Simulation summary

| crystal | system | method | remark | result |
|---|---|---|---|---|
| reaction Ni(Me-amd)2* + H* → Ni(Me-amd)* + HMe-amd* on Al/Ni-terminated NiAl(110) | HMe-amd: N,N'-dimethylacetamidine, Me-amd: N,N'-dimethylacetamidinate | harmonic transition-state theory on rev-vdW-DF2 | this method missed its lab check on barriers; the saddle is only one stage's, and another may be higher; DFT didn't follow the whole path | log10 of the forward rate constant in s⁻¹ (200 °C, per site at unit coverages) 0.4; log10 of the forward rate constant in s⁻¹ (300 °C, per site at unit coverages) 2.5; log10 of the forward rate constant in s⁻¹ (400 °C, per site at unit coverages) 3.9; log10 of the backward rate constant in s⁻¹ (300 °C, per site at unit coverages) 7.4 |
| dissociation of adsorbed SiBr3Cl into SiBr3* and Cl* on Si-terminated t-MoSi2(112) (tetragonal) | - | harmonic transition-state theory on r2SCAN+rVV10//rev-vdW-DF2 | the same calculation in rev-vdW-DF2 missed its lab check on barriers | log10 of the forward rate constant in s⁻¹ (200 °C) 4.6; log10 of the forward rate constant in s⁻¹ (300 °C) 6.2; log10 of the forward rate constant in s⁻¹ (400 °C) 7.3; log10 of the backward rate constant in s⁻¹ (300 °C, per site at unit coverages) -8.3; log10 of the reaction probability per collision from the gas (300 °C) -6.4 |